According to PET-MAD-S 1.6+D3(BJ) (machine-learned potential), CdCl2F2Na2 (#123) has a ΔHf of -2.15 eV/atom.
At the rSCAN level, FeSeTe (#31) (remark: doubtful: it includes the strain energy of another functional's geometry) shows a ΔHf of -0.16 eV/atom.
At the GGA-PBE level, NaNdO2 (#141) shows a ΔHf of -2.60 eV/atom.
At the PBE+U level, F2MnMoO3 (#63) shows a ΔHf of -2.43 eV/atom.
At the GGA-PBE level, CHfN4Ti4 (#160) shows a ΔHf of -1.56 eV/atom.
According to PET-OMat-S (machine-learned potential), InPtZn (#74) has a ΔHf of -0.34 eV/atom.
At the GGA-PBEsol level, BaInSb (#109) shows a ΔHf of -0.61 eV/atom.
At the PET-OMAD-S (machine-learned potential) level, Sb8Si3Zr3 (#174) shows a ΔHf of 0.03 eV/atom.
According to GGA-PBEsol, Ag4Ni3 (#139) has a ΔHf of 0.16 eV/atom.
At the LDA level, Au2In (P63/mmc) (remark: doubtful: it includes the strain energy of another functional's geometry) shows a ΔHf of -0.10 eV/atom.
According to r²SCAN, BaO6PbZr2 (#123) (remark: doubtful: it includes the strain energy of another functional's geometry) has a ΔHf of -3.16 eV/atom.
According to LDA, AsIn3P2 (#21) (remark: doubtful: it includes the strain energy of another functional's geometry) has a ΔHf of -0.18 eV/atom.
At the vdW-DF-C09 level, Mn2Ni3Pt3 (#99) (remark: doubtful: it includes the strain energy of another functional's geometry) shows a ΔHf of -0.18 eV/atom.
According to AM05, CGe2Sn (#160) has a ΔHf of 0.49 eV/atom.
According to rSCAN, AsAlNSb (R3m) has a ΔHf of 0.35 eV/atom.
At the GGA-PBE level, Ta4NbC5 (I4/mmm) shows a ΔHf of -0.64 eV/atom.